a NiZr3(100) slab (space group Cmcm) (film 8.0 angstroms in thickness) was studied in r2SCAN, where its E_surf equals 1.86 J/m^2.
a NiIr3(110) slab (space group P4/mmm) (film 7.6 angstroms in thickness) was studied in HSE06 (remark: doubtful: it includes the strain energy of another functional's geometry), where its E_surf equals 3.35 J/m^2.
Within r2SCAN, a HfPo(001) slab (space group Fm-3m) (film 5.9 angstroms in thickness) is found to have an E_surf of -0.56 J/m^2.
a Cu8Au(110) slab (space group I4/mmm) (film 10.9 angstroms in thickness) was studied in EAM (force field), where its E_surf equals 1.45 J/m^2.
The (100) surface of Ni3Ge (space group I4/mmm) (9.0 Å film) was studied in HISS (remark: doubtful: it includes the strain energy of another functional's geometry), where its E_surf equals 2.03 J/m^2.
The (110) surface of YPdAuIn (space group F-43m) (9.6 Å film) was studied in LDA (VWN) (remark: doubtful: it includes the strain energy of another functional's geometry), where its E_surf equals 1.24 J/m^2.
Within r2SCAN, a GaAgOS(001) slab (space group P21/c) (film 8.7 angstroms in thickness) (remark: doubtful: it includes the strain energy of another functional's geometry) is found to have an E_surf of 0.52 J/m^2.
a Zn3Ag2Au6(100) slab (space group C2/m) (film 9.2 angstroms in thickness) was studied in HSE06 (remark: doubtful: it includes the strain energy of another functional's geometry), where its E_surf equals 1.01 J/m^2.
The (11-20) surface of Zr2Se (space group P63/mmc) (5.2 Å film) was studied in PET-MAD-S 1.6 (machine-learned potential), where its E_surf equals 1.54 J/m^2.
a Zr6N5(110) slab (space group C2/m) (film 13.9 angstroms in thickness) was studied in vdW-DF-C09 (remark: doubtful: it includes the strain energy of another functional's geometry), where its E_surf equals 2.80 J/m^2.
Within HISS, a GaZnAu4Sc2(11-20) slab (space group R-3m) (film 9.2 angstroms in thickness) (remark: doubtful: it includes the strain energy of another functional's geometry) is found to have an E_surf of 1.09 J/m^2.
a TiWHf2O8(100) slab (space group Imm2) (film 10.0 angstroms in thickness) was studied in PET-OMat-S (machine-learned potential), where its E_surf equals 1.05 J/m^2.
Within r2SCAN, the (10-10) surface of MgSc2B6 (space group P6/mmm) (18.6 Å film) is found to have an E_surf of 2.94 J/m^2.
Within r2SCAN, the (100) surface of Ag5Sn (space group Cmmm) (6.3 Å film) is found to have an E_surf of 0.89 J/m^2.
Within PET-OMat-S (machine-learned potential), a Ga2Zn2Mn3(100) slab (space group C2/m) (film 9.0 angstroms in thickness) is found to have an E_surf of 1.16 J/m^2.
The (010) surface of Ag3SeF2 (space group Immm) (7.7 Å film) was studied in SevenNet-0 (machine-learned potential), where its E_surf equals 0.26 J/m^2.
a BSi2P(110) slab (space group I-42d) (film 5.3 angstroms in thickness) was studied in PBEsol, where its E_surf equals 1.80 J/m^2.
Within HSE06, a Cd3S2Te(100) slab (space group Imm2) (film 6.4 angstroms in thickness) is found to have an E_surf of 0.33 J/m^2.
Within PBEsol, a GaCd2AgO4(100) slab (space group I-42m) (film 10.2 angstroms in thickness) is found to have an E_surf of 1.09 J/m^2.
Within PET-OMat-S (machine-learned potential), an InBaGe(11-20) slab (space group P3m1) (film 6.8 angstroms in thickness) is found to have an E_surf of 0.51 J/m^2.
Within r2SCAN, the (110) surface of Ta2MoCo (space group P4/mmm) (8.9 Å film) is found to have an E_surf of 2.57 J/m^2.
Within HSE06, the (11-20) surface of RbTlS (space group P3m1) (8.6 Å film) is found to have an E_surf of 0.19 J/m^2.
Within PBEsol, a PuOCl(100) slab (space group P4/nmm) (film 5.9 angstroms in thickness) is found to have an E_surf of 0.83 J/m^2.
Within vdW-DF3-opt1, the (10-10) surface of Zr3PdAu2Zn3 (space group P-62m) (19.3 Å film) (remark: doubtful: it includes the strain energy of another functional's geometry) is found to have an E_surf of 2.00 J/m^2.